DFT results

Q: What does HSEsol give for Sr2Co2O5 in P4/mmm (no spin)?
A: The calculated band gap is 0.00 eV.

Task: estimate the r2SCAN+D3(BJ)-ATM result for ScGaGeSiO₇ in P1, No. 1 (-1% isotropic strain within the (001) plane).
Answer: direction-averaged optical dielectric constant 3.452 and zero-frequency electronic refractive index (directional average) 1.858

Q: What does MACE-MPA-0 (machine-learned potential) give for Ge₂SnSiO₈ in Immm, No. 71 (-1.6% isotropic strain within the (010) plane)?
A: The mean atomic volume is 9.8 Å³/atom.

Q: What does DFT-PBEsol give for SrCaZrPtO6 in Pmmm (remark: doubtful)?
A: The DOS within ~0.2 eV of EF is 0.243 states/eV per atom.

Q: What does SevenNet-l3i5 (machine-learned potential) give for CdHgZn2S4 in P3m1 (P3m1 order with 30% unlike pairs)?
A: The incompressibility is 59 GPa.

Task: estimate the r2SCAN+rVV10 result for Ga₂CCl₂ in P3̄m1, No. 164.
Answer: formation enthalpy -0.36 eV atom⁻¹

Task: estimate the DFT-r2SCAN result for TaNbWC₃ in P3m1, No. 156 (-1.5% isotropic strain within the (0001) plane).
Answer: DOS within ~0.2 eV of EF 0.379 states/eV per atom, strain energy per atom 9.192 meV/atom and half-trace of the in-plane stress tensor (compression negative) -9.299 GPa

Task: estimate the DFT-PBEsol result for HfTi₃O₈ in Immm, No. 71 (+2.25% (001) biaxial strain, out-of-plane dimension fixed) (remark: without LO-TO splitting).
Answer: highest Γ-point phonon frequency 761 cm⁻¹